First-principles data

- orthorhombic FeSi2, Ti substitutional on Fe (site 2 of 2), 1 in 8: PBEsol substitution energy E_sub 2.3 eV
- tetragonal Al2Co3Si (#123), (1 1 0) face, 3.9 Å film: PBEsol surface energy per unit area 2.2 J m-2